compound  system  functional  lattice parameter a [angstrom]  density [g/cm³]  nearest-neighbor distance averaged over all atoms [angstrom]  shortest N nearest-neighbour distance [angstrom]  maximum distance from N to its first-shell neighbors [angstrom]  (V − V_0)/V_0 [%]  experiment
delta-NbN  pressure: 1.5 GPa  GGA-PBEsol  4.365  8.539  2.183  2.183  2.183  -0.441  NbN (fcc, Fm-3m) at ambient pressure: a = 4.4 Å, density = 8.4 g/cm³ (298 K)